Computed values

NH₂CH₂CH₂NH₂* on Al/Ni-terminated NiAl(110) by rev-vdW-DF2 (remark: this method missed its lab check) -> adsorption energy E_ads (negative = bound) -1.54 eV, reaction energy to form it from the gases NH₃, CH₄ and H₂ 0.88 eV
amorphous 5:1:3 indium-gallium-zinc oxide, O atom (bonded to 2 In and 2 Zn at 1.96 to 2.16 Å), undefected host, quenched structure no. 2 by r²SCAN (remark: such values missed their lab check; a learned potential made the glass) -> ¹⁷O quadrupole coupling C_Q (eQV_zz/h) 2.50 MHz, electric field gradient asymmetry parameter 0.63
first intermediate in the aqueous cleavage of the Si-O bond of SiF3-OSi(CH3)3 (a cluster model of a silylated oxide or low-k film) by HF with H3O⁺, 3 further explicit waters, etchant at 1 mol/L, its parts already together, associative path; at this point: adduct by ωB97M-V/SMD//B3LYP-D4 -> Si-O Wiberg bond order (bond to the leaving group) 0.67, IAO charge on the central Si atom 2.05 e, partial charge on the leaving oxygen from intrinsic atomic orbital analysis -0.97 e
gas-phase reaction Al(CH3CH(CH2)CH3)2(N(CH3)2) → Al(CH3CH(CH2)CH3)(N(CH3)2)(CH3) + CH3CHCH2 by RPBE//PBE0-D3(BJ) (remark: the same calculation in ωB97M-V missed its lab check on main-group barriers) -> ΔH‡_298 (single step) 159.5 kJ mol⁻¹
(0001) surface of graphite, one impact of a neutral 5 eV Ar atom, 60° off normal, 0 K slab, initial line of flight 1.74 and 1.03 Å from two C atoms of the top layer, depth z positive into the slab from the outermost host atom by r2SCAN molecular dynamics (remark: the total energy wasn't well conserved; one trajectory, not a mean) -> kinetic energy carried by the projectile 1.3 fs into the trajectory 5.03 eV, kinetic energy carried by the projectile 15.6 fs into the trajectory 5.00 eV, kinetic energy carried by the projectile 28.6 fs into the trajectory 4.89 eV, kinetic energy carried by the projectile 41.6 fs into the trajectory 4.50 eV, kinetic energy carried by the projectile 57.2 fs into the trajectory 3.79 eV, kinetic energy carried by the projectile 72.8 fs into the trajectory 3.54 eV
amorphous 1:1:4 indium-gallium-zinc oxide, O atom (bonded to 1 Ga and 3 Zn; 2.79 Å from the defect) at an O vacancy holding one H (charge -1; as H on metal; the missing O was bonded to 4 Zn; nearest metals Zn at 1.1 Å, Zn at 1.6 Å, Zn at 2.2 Å, Zn at 3.2 Å and Zn at 3.3 Å) by HSE06 on r2SCAN geometries (remark: such values missed their lab check; a learned potential made the glass; metals trap two of the electrons, and in HSE06 such forms are almost never as stable as charge +1; includes a lasting rearrangement of the glass) -> ¹⁷O quadrupole coupling C_Q (eQV_zz/h) -1.00 MHz
zinc-blende GaAs, substitutional O impurity at the As site complexed with the Ga vacancy, charge -2, atom: O with 3 Ga at 2.00 Å, part of the defect by HSE06 ΔSCF on r2SCAN geometries (remark: such values missed their lab check; one k-point can split like atoms by about 0.3 eV) -> O 1s binding energy minus that of oxygen substituting for arsenic in charge state +1 -0.64 eV
clean (110) surface of molybdenum in comparison with amorphous SiO₂ bearing 4.1 OH per square nanometer, initial uptake of bis(cyclopentadienyl)ruthenium with no inhibitor, precursor partial pressure 10 Pa by transition-state theory on optB88-vdW//r2SCAN+rVV10 (no better than guessing on published processes) (remark: r2SCAN+rVV10 missed its lab check on sticking probabilities; first steps on ideal surfaces, not a film's selectivity; one patch of a glass that a learned potential made; the slab has a lower form; this approach missed its lab check on selectivity; uptake on Mo(110) may be too high) -> log10 of the ratio of the uptake rate on Mo(110) to that on SiO₂ at 150 °C 14.4, log10 of the ratio of the uptake rate on Mo(110) to that on SiO₂ at 250 °C 11.6, log10 of the ratio of the uptake rate on Mo(110) to that on SiO₂ at 350 °C 9.7
substitutional Bi on the Sn site in freestanding 1T-SnS₂ monolayer by HSE06 -> q_max (stable charge states) 1 e, most negative stable charge state -1 e
an isolated pair of neutral H and Bi atoms, lowest electronic state found, spin-unrestricted by scalar-relativistic r2SCAN -> N↑ − N↓ at 0.7 Å separation 2, N↑ − N↓ at 0.8 Å separation 2, N↑ − N↓ at 0.9 Å separation 2, N↑ − N↓ at 1 Å separation 2, N↑ − N↓ at 1.1 Å separation 2, N↑ − N↓ at 1.2 Å separation 2
Si(100)-(2×1) passivated with one F per dimer atom (two per dimer), etch step (*Si)2(*SiF)SiF + HF(g) → (*Si)(*SiF)SiF2 + *SiH (HF breaking the Si-Si back bond), surface unit cell of 1.18 nm² by RPBE//r2SCAN+rVV10 (remark: not checked against measurements) -> E_ads of the reactant prior to reaction (more negative = stronger binding) -0.01 eV, energy change from the separated reactants to the product -0.23 eV
amorphous Si₃N₄, surface groups: 4.3 NH₂/nm² + 4.3 NH/nm², reaction CH3O3S* + H* → MeSO3H at a full inhibitor layer of methanesulfonic acid (bound by MeSO3H + NH2* → CH3SO3* + NH3; 3.4 per nm²), 1.16 nm² surface unit cell by transition-state theory on optB88-vdW//r2SCAN+rVV10 (remark: r2SCAN+rVV10 missed its lab check on layers' densities and losses; a lower path may exist; its edge-sharing tetrahedra may be unusually reactive; one patch of a glass that a learned potential made; the slab has a lower form) -> Arrhenius activation energy of the forward reaction at 250 °C 3.02 eV, 250 °C rate constant in the forward direction, as log10(k/s⁻¹) -15.5, log10 of the reverse rate constant in s⁻¹ at 250 °C 12.1
ScCl₂(CO)⁺ + Cl + 2e⁻ channel in electron ionization of gaseous ScCl₃(CO) by CCSD(T)//ωB97X-D3(BJ) (remark: not checked against measurements) -> reaction threshold energy from thermochemistry at 0 K 11.99 eV
oxidation of the Si-H bond in the SiGe cluster model Si(GeH₃)₂(OH)-H by aqueous peracetic acid, multistep oxidation in 1 M etchant with 3 extra explicit solvent waters by ωB97M-V/SMD//B3LYP-D4 (remark: this method missed its lab check) -> relative electronic energy of the product complex (separated reactants set to zero) -486.6 kJ mol⁻¹
V_O near the a-HfO₂/a-In₃GaZn₂O₈ interface, 0.1 Å into the amorphous HfO2 from interface 1, total charge +2, reaction: H in the O vacancy + H on a nearby anion → the vacancy + H2 by HSE06 + transition-state theory with a kT/h prefactor (remark: one path at one site in one model; the products have a lower arrangement; not checked against measurements) -> log10 of the ZPE-corrected reverse rate constant in s⁻¹ at 125 °C 10.0, log10 of the ZPE-corrected reverse rate constant in s⁻¹ at 400 °C 11.4
Al monomer at an A step, the kind with square microfacets, on Al(111) by transition-state theory on PBEsol with r2SCAN+rVV10's prefactor (remark: the same calculation in r2SCAN+rVV10 missed its lab check on barriers) -> Γ_hop per path for step descent at 25 °C 84000 s⁻¹, Γ_hop per path for step descent at 100 °C 3e+06 s⁻¹, Γ_hop per path for step descent at 250 °C 1.8e+08 s⁻¹, Γ_hop per path for step descent at 400 °C 1.7e+09 s⁻¹
hydrogen interstitial (H_i) in amorphous Ga₂O₃, N = 180 atoms, sample 2 by HSE06 (relaxed in HSE06) + transition-state theory with r2SCAN prefactors (remark: a learned potential made the glass; the activation energy is too high, to judge by measurements) -> activation energy for defect diffusion (charge +1, 100–400 °C) 1.23 eV, log10 of the diffusion pre-exponential factor D0 in cm²/s, charge state +1, 100 to 400 °C -1.2
ScAl₃ (space group Pm-3m, no. 221), silver impurity atoms dissolved, chemical potentials bounded by the elemental phases or spontaneous vacancy formation, competing compounds not considered by PBEsol on r2SCAN geometries (remark: the same calculation in r2SCAN missed its lab check) -> Al-rich equilibrium activation enthalpy of diffusion via V_Al, with its most stable site as the zero of energy 2.74 eV, equilibrium activation energy Q for diffusion via Al vacancies in the Sc-rich limit, measured from its lowest-energy site 2.11 eV
wurtzite GaN (space group P63mc), Mg on Ga's site, charge 0, spin 1/2, about C1 symmetry, nucleus: Ga with 4 N at 1.90 to 1.96 Å, 1.9 Å from the atom with the most spin, mean of 2 alike by r2SCAN on HSE06 geometries (remark: may not be the lowest state of this charge; the cell is far too small for this state) -> ⁶⁹Ga nuclear quadrupole coupling eQV_zz/h -11.2 MHz, spin-up minus spin-down electron count in the atom's Voronoi cell -0.001 electrons
amorphous 1:1:2 indium-gallium-zinc oxide, O atom (neighbours Ga at 1.84 Å (which has 5 O), Zn at 1.98 Å (4 O), In at 2.11 Å (5 O), In at 2.35 Å (6 O)), defect-free, melt-quenched sample 3, broadened by 1 eV, energy scale aligned to the experimental peak of ZnO by r2SCAN with half a core hole (remark: not checked against measurements; a learned potential made the glass) -> O K-edge σ_abs at peak 1 of 2 1.09 Mb, O K-edge absorption cross section at the 2nd of 2 peaks 0.74 Mb
glassy Hf₂Si₂O₅N₂, reaction Si-O + H2O → Si-OH + H-O of one molecule with one Si-O bond, at a representative 1.59 Å Si–O bond, attacked Si coordinated by 4 O, leaving O by 1 Si and 1 Hf, Si–O–Hf angle 129° by r2SCAN on r2SCAN+rVV10 geometries (remark: not checked against measurements; a learned potential made the glass; other bonds change too; the search is unsure in glasses with a metal) -> E(pre-reaction complex) − E(empty glass) − E(free molecule) 0.85 eV
the aqueous cleavage of the Si-O bond of Si(OPO(OH)2)(OSiH3)2-OSiH3 (a cluster model of SiO2) by HF2⁻, 3 further explicit waters, etchant at 1 mol/L, an alternative to the lowest path found, associative path by ωB97M-V/C-PCM//B3LYP-D4 (remark: this method missed its lab check) -> maximum Gibbs energy rise from the reactants or any minimum to a later transition state at 25 °C 30.2 kJ mol⁻¹
the reaction RhCl(PF3)2* + Si* → Rh(PF3)2* + SiCl* on Rh(211) by optB88-vdW//rev-vdW-DF2 (remark: this method puts whole depositions too far uphill; a bond is so stretched that an adsorbate may be little more than its pieces) -> ΔrE for separately adsorbed species -0.23 eV
gas-phase reaction CH3CH2CHCH2 → CH3CHCHCH2 + H by a collision-limit estimate on CCSD(T)//PBE0-D3(BJ) with Lindemann falloff (remark: not checked against measurements) -> log k upper limit (base 10, k in s⁻¹) at 300 °C and 100 Pa N₂ -15.0